DD-PBE0 predicts that oxygen vacancy in low-density amorphous InGaZnO₄ (5.53 g/cm³) (structure 4, 168 atoms per cell) (remark: a learned potential made the glass; not checked against measurements; the highest saddle's energy is only estimated; corrected for the glass's own relaxation) has a long-range E_m from the lowest-energy site in the +2 charge state of 1.25 eV.
RPBE//rev-vdW-DF2 predicts that MoOCl4 adsorbed on Si-terminated tetragonal MoSi2(112) (remark: the same calculation in rev-vdW-DF2 missed its lab check on binding energies; the surface itself rearranges) has a ΔG of adsorption at 200 °C and a pressure of 10 Pa, harmonic adsorbate model of -0.21 eV, a ΔG of adsorption at 300 °C and a pressure of 10 Pa, harmonic adsorbate model of 0.06 eV and a ΔG of adsorption at 400 °C and a pressure of 10 Pa, harmonic adsorbate model of 0.32 eV.
r²SCAN predicts that Ge (germanium) in Fd3̄m (sheared along [100] on (001), cell otherwise free to relax) has an elastic strain energy per atom at a shear strain of 21% of 182.4 meV atom⁻¹, an elastic strain energy per atom at a shear strain of 23.6% of 221.4 meV atom⁻¹, an elastic strain energy per atom at a shear strain of 24.5% of 235.4 meV atom⁻¹, an elastic strain energy per atom at a shear strain of 26.2% of 261.5 meV atom⁻¹ and an elastic strain energy per atom at a shear strain of 28% of 286.5 meV atom⁻¹.
GGA-PBEsol predicts that Hf₀.₅Zr₀.₅O₂:Ga (6.25 cat%) in the monoclinic P21/c phase with compensating V_O on 1.56% of sites (lattice-matched to the polar phase's (111) plane under -2% biaxial strain, own minimum-energy orientation, cation disorder from a single Hf₁₅Zr₁₅Ga₂O₆₃ SQS) (remark: not checked against measurements; the monoclinic phase is strongly distorted) has a mean strain-clamped static permittivity, electronic plus ionic of 22.2, an ε_zz(0) at fixed strain, z along the film normal, long axis ≈55° and twofold axis ≈55° from z, z within its acute angle of 20.3, an orientationally averaged ε_∞ of 5.07, a minimum principal value of the static relative permittivity tensor at fixed strain of 16.6, an intermediate principal static κ at fixed strain of 21.7 and a highest principal static relative permittivity at constant strain of 28.2.
PBEsol on HSE06 geometries gives interstitial H (charge +1; 1.5 Å into the amorphous Si3N4 from the interface at the metal face (0001) of Al0.25Ga0.75N; nearest its centre are H at 0.0 Å, N at 1.0 Å and Si at 2.3 Å) in a stack of Al₀.₂₅Ga₀.₇₅N capped with Si₃N₄ on its polar surfaces (remark: atoms' shifts narrowly missed their lab check; one small model of the interface) a Si 2p ΔBE due to the defect (initial state, single atom, r = 3.2 Å from the defect centre) of 0.45 eV and a mean initial-state Ga 2p core-electron binding energy shift (ΔCEBE) induced by the defect on 2 atoms lying 3.3 Å from its centre of 0.34 eV.
HSE06 on r2SCAN geometries predicts that interstitial Ga in amorphous AlN (E_F at midgap) (remark: not checked against measurements; a learned potential made the glass) has a lowest-energy charge state of 1 e.
GGA-PBEsol predicts that a ruthenium adatom on the (0001) face of hcp ruthenium (surface reconstruction not considered) (remark: the same calculation in r2SCAN missed its lab check) has a migration activation energy of 0.65 eV and an activation energy of diffusion, formation plus migration of 2.15 eV.
HSE predicts that O vacancy decorated with 2 H atoms near the amorphous Al₂O₃/amorphous InGa₃Zn₂O₈ interface (at a depth of 0.4 Å in amorphous Al₂O₃ from interface 2) (remark: one site in one model; one charge is only metastable; includes a wider rearrangement of the stack; this method missed its lab check) has an ε(+2/+1) − E_VBM, a-InGa₃Zn₂O₈ of 5.81 eV and an ε(+2/0) − E_VBM, a-InGa₃Zn₂O₈ of 3.50 eV.
r²SCAN predicts that interstitial Mg at the threading edge (a-type) dislocation in GaN in P63mc (Burgers vector 1/3⟨11-20⟩, line along [0001], glide plane (1-100), core structure: 8 ring, one defect per 10.4 Å of line) has a distance between magnesium and its closest atom in the bulk, charge +2 of 2.04 Å and a Lowdin charge of Mg, bulk defect in charge state +2 of 1.74 e.
r2SCAN-D4//ωB97X-D3(BJ) predicts that the gas-phase dissociative ionization e⁻ + AsCl2(OEt) → AsCl(OEt)⁺ + Cl + 2 e⁻ (remark: not checked against measurements) has a minimum energy thermochemically required for the reaction at 0 K of 11.03 eV.
LC-ωPBE-D3(BJ)/SMD//B3LYP-D4 gives Zr–N bond cleavage in ZrF₃-NHZr(OH)₃ (a cluster model of an oxidized zirconium nitride surface) by OH⁻ in aqueous solution (hydrolysis reaction, 3 additional explicit waters, etchant concentration 1 mol/L) (remark: this method missed its lab check; includes the metal's uptake of water; the metal may hold too few waters; forms with a further bridge, which can be much lower, were left out) a Gibbs energy change ΔG for forming the prereaction complex from the separated reactants at 25 °C of -187.3 kJ mol⁻¹, a Gibbs energy of activation Δ‡G from separated reactants (zirconium–nitrogen bond cleavage, T = 25 °C) of -141.3 kJ mol⁻¹ and a Gibbs free energy change from the separated reactants to the product complex at 25 °C of -245.0 kJ mol⁻¹.
r²SCAN gives the phosphorus interstitial in quartz (silicon dioxide) in P3₂21 (remark: the spin is unsure; a lower state may be missing; this charge state isn't settled) a m_loc(P), q = +2, PAW-sphere projection of 0.40 μB and a m_loc(P), q = 0, PAW-sphere projection of 0.36 μB.
r2SCAN+rVV10//rev-vdW-DF2 gives the elementary step C₂H₅* + * → C₂H₄* + H* on Co(0001) (remark: not checked against measurements) a reaction energy for separately adsorbed reactants and products of -0.27 eV.
LAK on r2SCAN geometries predicts that an O atom (bonded to 1 In and 3 Zn; 3.44 Å from the defect) at an O vacancy (charge 0; the missing O was bonded to 1 In and 4 Zn; nearest metals Zn at 1.7 Å, Zn at 1.7 Å, In at 2.3 Å, Zn at 2.3 Å and Zn at 2.4 Å) in amorphous In-Zn-O with In:Zn = 1:5 (remark: such values missed their lab check; a learned potential made the glass; it may ionize in a larger cell) has a ¹⁷O C_Q of 1.38 MHz.
r²SCAN predicts that one N atom replacing one O atom in amorphous Ga-Zn oxide (Ga:Zn atomic ratio 1:5) (charge +1, as N bonded to an O, with O bonded to Ga at 1.98 Å, Zn at 2.15 Å, and N bonded to Ga at 1.87 Å, Zn at 1.98 Å, Zn at 2.10 Å) (remark: a learned potential made the glass) has a length of the O–N bond of 1.505 Å, a highest harmonic vibrational frequency of the defect atoms (host fixed) of 797 cm⁻¹, a Bader charge on that O atom of -0.87 e and a Bader charge on that N atom of -0.88 e.
PBE0-D3(BJ) predicts that the gas-phase reaction WO2(NMe2)2 → WO2H(NMe2) + MeN=CH2 has a magnitude of the imaginary frequency at the transition state of 254 cm⁻¹, a breaking C-H bond length in the transition state of 1.777 Å, a breaking W-N bond length in the transition state of 2.254 Å and a forming W-H bond length in the transition state of 1.815 Å.
r2SCAN + Boltzmann transport with a constant mean free path predicts that SrNiGe₂ in Cmcm (r2SCAN-relaxed structure, c < a < b) (remark: not checked against measurements) has a transverse orbital magnetoresistance Δρ/ρ at Bλ = 100 T nm (averaged over three axes) of 1.9 %, a transverse orbital magnetoresistance Δρ/ρ at Bλ = 1000 T nm (averaged over three axes) of 51 %, an orbital contribution to the longitudinal magnetoresistance at Bλ = 100 T nm, averaged over x, y and z of 0.84 % and an orbital contribution to the longitudinal magnetoresistance at Bλ = 1000 T nm, averaged over x, y and z of 17 %.
r²SCAN gives an O atom (bonded to 3 Ga; 3.94 Å from the defect) at interstitial H (charge -1; as H on metal; nearest metals In at 1.8 Å, Ga at 1.9 Å, Ga at 3.2 Å, In at 3.3 Å and Ga at 3.7 Å) in amorphous In-Ga-O with In:Ga = 1:2 (remark: such values missed their lab check; a learned potential made the glass; usually not the lowest form at this charge) a ¹⁷O C_Q of 6.74 MHz and an asymmetry parameter of the nuclear quadrupole interaction of 0.21.
HISS gives an interstitial O2 molecule in amorphous In-Ga-Zn oxide (In:Ga:Zn = 3:1:2) (at a site beside a void where it rests at charge 0 as a triplet O2 molecule, with O bonded to no metal, and O bonded to no metal) (remark: a learned potential made the glass; not checked against measurements, and a related check on crystals missed; one site in one model) a (0/1−) CTL below the CBM of 0.33 eV.
RPBE ΔSCF on r2SCAN+rVV10 geometries predicts that a surface Si atom (bonded to 3 Co and 3 Si, and to Al of the adsorbate; level with the adsorbate-free surface's top heavy atom) beside intact adsorbed AlEt3 on pristine CoSi₂(111) terminated by a complete Si–Co–Si triple layer (adsorbate coverage of 0.91 per nm²) (remark: its lab check passed, but had no case like this; at best metastable, as a reacted form is lower) has a Si 2p3/2 binding energy (referenced to the Fermi level, calibrated to one measured line) of 98.86 eV and a Si 2p3/2 core-level shift with respect to the substrate line of -0.63 eV.
HSE06 (relaxed in HSE06) predicts that interstitial O in amorphous In-Ga-Zn oxide (In:Ga:Zn = 5:1:3) (at a site where it rests at charge 0 as a peroxide ion, with O bonded to In at 2.15 Å, In at 2.15 Å, Ga at 2.33 Å, and O bonded to Ga at 1.91 Å, In at 2.51 Å) (remark: a learned potential made the glass; not checked against measurements, and a related check on crystals missed; one site in one model) has a (0/1−) CTL below the CBM of 0.40 eV, a (1−/2−) CTL below the CBM of 1.04 eV, a (0/2−) CTL above the VBM of 1.56 eV, a (0/1−) CTL above the VBM of 1.88 eV and a (1−/2−) CTL above the VBM of 1.24 eV.
ωB97M-V//r2SCAN+rVV10 gives the reaction N-Ti(NMe2)3* + NH3 → N-Ti(NH2)(NMe2)2* + HNMe2 (co-reactant's ligand exchange; following N-H* + Ti(NMe2)4 → N-Ti(NMe2)3* + HNMe2; the grafted Ti is bonded to one NH of the surface) on beta-Si₃N₄ (0001) surface, 6.0 NH₂/nm² + 6.0 NH/nm² (lateral cell area of 1.50 nm²) (remark: r2SCAN+rVV10 missed its lab check on barriers; includes a rearrangement after desorption) an E_a,overall incl. desorption (largest energy increase from any state to a later one) of 0.94 eV.
LC-ωPBE-D3(BJ)/SMD//B3LYP-D4 with no outer waters predicts that the aqueous conversion of [Zr(C4H3O6)(OH)(H2O)3] (pentagonal bipyramidal, singlet, ligand bound by 1 alcohol O and 2 carboxyl O, protonated at alcohol O) to [Zr(C4H4O6)(OH)2(H2O)2] (octahedral, singlet, ligand bound by 2 carboxyl O, protonated at alcohol O ×2) (balanced by liquid water; ligand, in any protonation state: L-tartrate) (remark: not checked against measurements) has a standard-state Gibbs free energy change (25 °C) of 13.9 kJ mol⁻¹.
transition-state theory on r2SCAN+rVV10 predicts that the reaction PhSH → S* + C6H5* + H* (in which further bonds part too; PhSH = benzenethiol) on bare W(110) surface (1.13 nm² slab cell, gas phase at 10 Pa) (remark: this method missed its lab check on sticking probabilities; a lower path may exist; other bonds change too; with estimated vibrations) has a log10 of the site-normalized net reaction rate in s⁻¹ at 150 °C, with competing channels neglected of 4.4, a log10 of the site-normalized net reaction rate in s⁻¹ at 250 °C, with competing channels neglected of 4.3, a log10 of the site-normalized net reaction rate in s⁻¹ at 350 °C, with competing channels neglected of 4.3 and a log10 of the site-normalized net reaction rate in s⁻¹ at 450 °C, with competing channels neglected of 4.3.
r2SCAN ΔSCF on r2SCAN+rVV10 geometries gives a surface Ru atom (bonded to 6 Al and 4 Ru, and to Cl of the adsorbate; level with the adsorbate-free surface's top heavy atom; one of 4 alike) beside reacted SiMeCl3 (split into CH3Si (on Al and Ru) and 3 × Cl (on Al and Ru)) on bare RuAl(110) (coverage 1.00 per nm²) (remark: its lab check passed, but had no case like this; its calibration, in a metal, may not carry over; other products may be lower) a Ru 3d5/2 binding energy (referenced to the Fermi level, calibrated to one measured line) of 278.58 eV.
vdW-DF2 predicts that HfCp2Me2 adsorbed on bare θ-TaN(0001), ending in Ta (coverage 1.12 per nm², intact) (remark: the same calculation in r2SCAN+rVV10 missed its lab check; partly dissociated, with a bond stretched by over 18%; the surface is metastable, as it has a lower form; at best metastable, as a reacted form is lower in r2SCAN+rVV10) has an adsorption energy, defined as E(adsorbate/surface) − E(surface) − E(free adsorbate) of -1.06 eV.
r²SCAN gives a Ga atom (bonded to 4 O; 3.81 Å from the defect) at an O vacancy holding one H (charge +1; as H on metal; the missing O was bonded to 3 In and 1 Ga; nearest metals In at 1.9 Å, In at 2.2 Å, In at 2.6 Å, Ga at 2.7 Å and In at 3.8 Å) in amorphous InGaZnO_x (In/Ga/Zn molar ratio 3/2/1) (remark: not checked against measurements; a learned potential made the glass; without the cell's charged background, about 0.2 eV higher per unit of positive charge; with the core hole its sign may differ) an initial-state gallium 1s core-electron binding energy minus its mean value in the film without defects of 0.13 eV and an initial-state ΔBE(Ga 1s) vs. the same atom without the defect of 0.00 eV.
ωB97M-V//r2SCAN+rVV10 gives the reaction Sn* + 4 HCOOH(g) → Sn vacancy holding 4 H + Sn(HCOO)4(g) at a top Sn atom (originally bonded to 5 O) on clean SnO₂(110) (rutile) (A = 1.29 nm² per surface cell) (remark: r2SCAN+rVV10 missed its lab check on which materials etch; sensitive to the slab's thickness; the last uptake includes an O atom's return to its site) an energy change of the overall reaction per etched atom of -1.94 eV.
rev-vdW-DF2//r2SCAN+rVV10 predicts that SiH₄ on clean NiO(100) (molecularly adsorbed at 0.73 per nm²) (remark: not checked against measurements; no Hubbard U) has an adsorption energy, defined as E(adsorbate/surface) − E(surface) − E(free adsorbate) of -0.77 eV.
GGA-PBEsol gives D022 TaNi₃ (remark: not checked against measurements) a square of the intraband plasma energy along the a axis of 20.2 eV² and a squared Drude plasma frequency (ħω_p)² along c of 14.8 eV².
r2SCAN+rVV10 predicts that wz-GaN:Mg,Ge with 4.17% Mg and 4.17% Ge as percentages of all cation sites (0 GPa, Ga₄₄Mg₂Ge₂N₄₈ quasirandom supercell, single configuration) (remark: not checked against measurements) has a stiffened longitudinal acoustic velocity along c of 8.16 km/s.
LAK on r2SCAN geometries predicts that cubic SiC (3C, F-43m) with 3.12% of the carbon atoms replaced by bismuth (1.5×10²¹ cm⁻³) (without spin-orbit coupling, periodic arrangement of neutral dopant atoms, undoped bulk r2SCAN cell dimensions) (remark: not checked against measurements) has a cell volume times rms matrix element of the dopant potential between conduction states separated by 1.44 Å⁻¹ and lying 0.00 eV from the band edge of 200 eV Å³.